First-principles data

[DFT (PBEsol)] Mn₂RuGe (space group Ama2) (remark: doubtful): a = 4.100 Å, unit cell dimension b = 8.341 Å, unit-cell parameter c = 5.796 Å, ρ_calc = 9.502 g/cm^3, average nearest-neighbor distance = 2.457 Å, minimum nearest-neighbour distance = 2.437 Å